r²SCAN gives a Ga atom (neighbours O at 1.78, 1.85 and 1.86 Å; H at 1.57 Å; nearest metal Zn at 2.83 Å; 1.57 Å from the defect) at an O vacancy holding two H (charge 0; as two H on metals; the missing O was bonded to 2 Ga and 1 Zn; nearest metals Ga at 1.7 Å, Zn at 1.8 Å, Ga at 2.1 Å, Ga at 3.0 Å and Ga at 3.3 Å) in amorphous gallium zinc oxide with an atomic Ga:Zn ratio of 2:1 (remark: not checked against measurements; a learned potential made the glass; with the core hole its sign may differ) a Ga 1s XPS binding energy shift (initial-state approximation) referenced to the mean of all Ga sites in the defect-free film of -0.55 eV and a defect-induced initial-state shift in the Ga 1s binding energy of the same atom of -0.12 eV.

r²SCAN gives a Ga atom (bonded to 5 O; 3.79 Å from the defect) at interstitial H (charge +1; as a hydroxyl; nearest metals Ga at 2.4 Å, Zn at 2.6 Å, Ga at 2.6 Å, Zn at 3.1 Å and Ga at 3.1 Å) in amorphous gallium zinc oxide with an atomic Ga:Zn ratio of 5:1 (remark: not checked against measurements; a learned potential made the glass; includes a lasting rearrangement of the glass; without the cell's charged background, about 0.2 eV higher per unit of positive charge; with the core hole its sign may differ) a Ga 1s XPS binding energy shift (initial-state approximation) referenced to the mean of all Ga sites in the defect-free film of 0.05 eV and a defect-induced initial-state shift in the Ga 1s binding energy of the same atom of 0.24 eV.